Calculated properties

formula; case; theory; remark; Al 2p3/2 core-level binding energy (CLBE, from the surface's pre-adsorption vacuum level, aligned to one measured peak) [eV]
AlN(0001), with three F for every four top Al atoms; "surface Al atom (bonded to 3 N, and to O of the adsorbate; 1.7 Å below the adsorbate-free surface's top heavy atom) beside intact adsorbed EtOH, coverage 1.00 per nm²"; r²SCAN ΔSCF on r²SCAN+rVV10 geometries; "its lab check passed, but had no case like this; the slab has an unscreened polarization field; the slab's own field lowers the top's lines by roughly 0.55 eV against the substrate's; its calibration, in a metal, may not carry over; a bond of the surface opens"; 80.33